Simulation summary

Crystal; Case; Method; Remark; Result
glassy Y2Si2O7; one H2 molecule, at one cell's bottleneck, in a ring of 3 Y, 2 Si and 5 O atoms, centred 1.8 Å from the nearest atom of the undisturbed glass, closest contact H to O 1.93 Å; r2SCAN+rVV10; "not checked against measurements; a learned potential made the glass; bonds of the glass change"; "ETS − E_gas for permeation (TS: highest point of the easiest path through the glass, gas: free-gas reference state) 1.43 eV; bottleneck energy of the easiest diffusion path through the glass, relative to the most stable site 1.52 eV; ΔE_ZPE for the barrier to permeation 0.18 eV"
glassy As2Se3; one NH3 molecule, at one supercell's bottleneck, with a closest H–Se contact of 2.57 Å and its centre 2.03 Å from the nearest atom of the empty host; PBE0-D3(BJ) on r2SCAN+rVV10 geometries; "not checked against measurements; a learned potential made the glass; a lower path may be missing"; "ETS − E_gas for permeation (TS: highest point of the easiest path through the glass, gas: free-gas reference state) 0.47 eV; bottleneck energy of the easiest diffusion path through the glass, relative to the most stable site 1.29 eV"
glassy Hf2Si2O5N2; one Ar atom, at one cell's bottleneck, in a ring of 3 Hf, 1 Si, 3 N and 1 O atoms, centred 2.22 Å from the nearest atom of the undisturbed glass, closest contact Ar to N 2.50 Å; r2SCAN+rVV10; "not checked against measurements; a learned potential made the glass"; "ETS − E_gas for permeation (TS: highest point of the easiest path through the glass, gas: free-gas reference state) 3.38 eV; bottleneck energy of the easiest diffusion path through the glass, relative to the most stable site 3.22 eV; ΔE_ZPE for the barrier to permeation 0.04 eV"
glassy TiSi2O6; one Ne atom, at one cell's bottleneck, in a ring of 3 Ti, 4 Si and 7 O atoms, centred 2.22 Å from the nearest atom of the undisturbed glass, closest contact Ne to O 2.40 Å; r2SCAN+rVV10; "not checked against measurements; a learned potential made the glass"; "ETS − E_gas for permeation (TS: highest point of the easiest path through the glass, gas: free-gas reference state) 0.39 eV; ΔE_ZPE for the barrier to permeation 0.03 eV"
amorphous La2Si2O7; one H2O molecule, at one cell's bottleneck, in a ring of 2 La, 3 Si and 5 O atoms, centred 1.6 Å from the nearest atom of the undisturbed glass, closest contact H to O 1.39 Å; r2SCAN+rVV10; "not checked against measurements; a learned potential made the glass; bonds of the glass change; for the intact gas, which may also react with the glass; a lower path may be missing"; "ETS − E_gas for permeation (TS: highest point of the easiest path through the glass, gas: free-gas reference state) 1.00 eV; bottleneck energy of the easiest diffusion path through the glass, relative to the most stable site 2.07 eV; ΔE_ZPE for the barrier to permeation 0.08 eV"
glassy LaAlO3; one Ar atom, at one cell's bottleneck, in a ring of 4 Al, 2 La and 6 O atoms, centred 1.13 Å from the nearest atom of the undisturbed glass, closest contact Ar to O 2.59 Å; PBE0-D3(BJ) on r2SCAN+rVV10 geometries; "not checked against measurements; a learned potential made the glass; bonds of the glass change"; ETS − E_gas for permeation (TS: highest point of the easiest path through the glass, gas: free-gas reference state) 3.60 eV